Computed values

Calculations on the (0 0 1) gamma-LiFeO₂ surface (I4₁/amd, no. 141) (film 8.1 angstroms in thickness) with DFT-LDA yield an average DOS within approximately ±0.2 eV of the Fermi level of 0.547 states/eV per atom, a degree of spin polarisation around EF of -39.57 % and a largest local spin magnetic moment μ_spin of 3.450 μB.

With DFT (r2SCAN), we obtain for a film with its surfaces parallel to the (112̄0) planes of Y₃C (roughly 7 angstroms thick) an average DOS within approximately ±0.2 eV of the Fermi level of 0.807 states/eV per atom.

Calculations on a (10-10) film of Sc2InN (about 14 Å thick (on the ordered crystal's own axes), with Al for the outermost In) with hybrid DFT (HSE06) yield an average DOS within approximately ±0.2 eV of the Fermi level of 0.480 states/eV per atom.

With DFT (r2SCAN), we obtain for the (101) surface of Ni2AuIn2 (P4/mbm) (12.0 Å film) an average DOS within approximately ±0.2 eV of the Fermi level of 0.566 states/eV per atom.

Calculations on the (1 0 0) TaMo surface (C2/m, no. 12) (film 4.0 angstroms in thickness) with HISS yield an average DOS within approximately ±0.2 eV of the Fermi level of 0.706 states/eV per atom.

With HISS, we obtain for the (101̄0) Zr₃Ir₂RhGa₃ surface (P6̄2m, no. 189) (film 6.2 angstroms in thickness) an average DOS within approximately ±0.2 eV of the Fermi level of 0.633 states/eV per atom.

Calculations on the (1 1 0) Ti₂CoCu surface (Fm3̄m, no. 225) (film 8.4 angstroms in thickness) with vdW-DF3-opt2 yield an average DOS within approximately ±0.2 eV of the Fermi level of 1.028 states/eV per atom.

With HSE12s+SOC, we obtain for the (0 0 1) ZrTi₂Nb₆ surface (C2/m, no. 12) (film 14.0 angstroms in thickness) an average DOS within approximately ±0.2 eV of the Fermi level of 1.238 states/eV per atom.

With HISS+SOC, we obtain for the (0 0 1) HfMoGe surface (Pnma, no. 62) (film 12.4 angstroms in thickness) an average DOS within approximately ±0.2 eV of the Fermi level of 0.404 states/eV per atom.

Calculations on the (110) surface of Ca3ZrPd4 (P4/mmm) (12.0 Å film) with DFT (PBEsol) (remark: doubtful) yield an average DOS within approximately ±0.2 eV of the Fermi level of 0.554 states/eV per atom.

Calculations on the (1 0 0) Mg₂Au₃Ag₃ surface (Immm, no. 71) (film 9.6 angstroms in thickness) with DFT (PBEsol) (remark: doubtful) yield an average DOS within approximately ±0.2 eV of the Fermi level of 0.309 states/eV per atom.

Calculations on the (0 1 0) HfRh₆Al₅ surface (Cmmm, no. 65) (film 6.3 angstroms in thickness) with hybrid DFT (HSE06) (remark: doubtful) yield an average DOS within approximately ±0.2 eV of the Fermi level of 0.602 states/eV per atom.

Calculations on the (1 1 1) VRu₃ surface (Pm3̄m, no. 221) (film 6.5 angstroms in thickness) with DFT (r2SCAN) yield an average DOS within approximately ±0.2 eV of the Fermi level of 1.331 states/eV per atom.

With MS-PBEl, we obtain for the (100) surface of VMo4 (C2/m) (18.9 Å film) an average DOS within approximately ±0.2 eV of the Fermi level of 0.655 states/eV per atom.

Calculations on the (110) surface of Sr2Ca2In2N (I41/amd) (5.5 Å film) with hybrid DFT (HSE06) yield an average DOS within approximately ±0.2 eV of the Fermi level of 0.664 states/eV per atom.

Calculations on the (0 0 1) CmAs surface (Fm3̄m, no. 225) (film 14.5 angstroms in thickness) with DFT (PBEsol) yield an average DOS within approximately ±0.2 eV of the Fermi level of 0.163 states/eV per atom, a degree of spin polarisation around EF of 21.41 % and a largest local spin magnetic moment μ_spin of 6.666 μB.

Calculations on a film with its surfaces parallel to the (0001) planes of Fe₇Ni₂ (~7 Å thick ({111} of the parent cubic lattice), outermost Fe replaced by Mn) with PBEsol+SOC yield an average DOS within approximately ±0.2 eV of the Fermi level of 1.365 states/eV per atom, a largest local spin magnetic moment μ_spin of 3.851 μB and a maximum on-site orbital magnetic moment (absolute value) of 0.067 μB.

Calculations on a film with its surfaces parallel to the (110) planes of NbMo (about 9 Å thick, with tungsten in place of the outermost niobium) with vdW-DF-cx (remark: doubtful) yield an average DOS within approximately ±0.2 eV of the Fermi level of 0.670 states/eV per atom.

Calculations on a film with its surfaces parallel to the (001) planes of Au₆Ag₅In (thickness ≈ 12 Å, indexed as {110} in the underlying tetragonal cell, Pd substituted for the outermost Au) with WC yield an average DOS within approximately ±0.2 eV of the Fermi level of 0.301 states/eV per atom.

With HISS, we obtain for the (0 1 0) TiCu₃O₄ surface (Cm, no. 8) (film 4.4 angstroms in thickness) an average DOS within approximately ±0.2 eV of the Fermi level of 0.248 states/eV per atom.

Calculations on the (1 0 0) Ti₅WZn₂ surface (I4/mmm, no. 139) (film 11.3 angstroms in thickness) with HISS yield an average DOS within approximately ±0.2 eV of the Fermi level of 0.729 states/eV per atom.

With HSEsol, we obtain for In₂Sn₅ (Immm, no. 71) an average DOS within approximately ±0.2 eV of the Fermi level of 0.433 states/eV per atom.

With DFT (PBEsol), we obtain for the (1 0 0) Ti₅In₂Sb surface (I4/mmm, no. 139) (film 6.2 angstroms in thickness) an average DOS within approximately ±0.2 eV of the Fermi level of 1.261 states/eV per atom.

With SCAN+rVV10, we obtain for the (110) surface of NiCuAl2 (P4/mmm) (4.1 Å film) an average DOS within approximately ±0.2 eV of the Fermi level of 0.321 states/eV per atom.

Calculations on a (100) film of BaAgSb (about 7 Å thick (on the ordered crystal's own axes), with Au for the outermost Ag) with DFT (PBEsol) yield an average DOS within approximately ±0.2 eV of the Fermi level of 0.549 states/eV per atom.

Calculations on a film with its surfaces parallel to the (100) planes of ScHfSn (thickness ≈ 8 Å, indexed as {110} in the underlying tetragonal cell, Lu substituted for the outermost Sc) with DFT (r2SCAN) yield an average DOS within approximately ±0.2 eV of the Fermi level of 0.902 states/eV per atom.

Calculations on the (1 0 0) Nb₄W₅ surface (I4/mmm, no. 139) (film 14.4 angstroms in thickness) with DFT (r2SCAN) yield an average DOS within approximately ±0.2 eV of the Fermi level of 0.738 states/eV per atom.

Calculations on Hf₃Zr₂Mn (Cmmm, no. 65) with r²SCAN+rVV10 yield an average DOS within approximately ±0.2 eV of the Fermi level of 0.562 states/eV per atom.

With rVV10, we obtain for a free-standing 2D crystal of HfTaS₂Se₂ (Cm, no. 8) (number of layers: 2) an average DOS within approximately ±0.2 eV of the Fermi level of 0.410 states/eV per atom.

With DFT-LDA, we obtain for the (1 0 0) Sc₂In₃ surface (P4/m, no. 83) (film 10.6 angstroms in thickness) an average DOS within approximately ±0.2 eV of the Fermi level of 0.974 states/eV per atom.

With DFT (PBEsol), we obtain for a (100) film of La2Pd2Sn (about 12 Å thick (on the ordered crystal's own axes), with Y for the outermost La) an average DOS within approximately ±0.2 eV of the Fermi level of 0.513 states/eV per atom.

With N12-SX, we obtain for a sheet of ScTe3 (Cmcm) (2 layers) an average DOS within approximately ±0.2 eV of the Fermi level of 0.172 states/eV per atom.